When Cu₃SF₂ in Imm2, #44 is calculated with r²SCAN, the formation energy is -0.93 eV atom⁻¹.

We ran r²SCAN on YRhIrGe₂ in I4̄m2, #119 and found that its ρλ along the worst axis is 22.8 ×10⁻¹⁶ Ω m².

We ran r²SCAN on La₂Pd₄AuAl₃ in P4̄m2, #115 and found that its density of states at the Fermi level is 0.54 per eV per atom.

We ran r²SCAN on Y3PdAl3Si2 in P-62m and found that its bare Drude plasma energy is 3.12 eV, its smallest eigenvalue of the unscreened plasma frequency tensor is 2.69 eV, its position of the lowest plasmon resonance is 15.14 eV, its solar absorptance of an opaque sample is 48 %, its VLT (10 nm film) is 22 % and its width of the hyperbolic frequency range is 0.00 eV.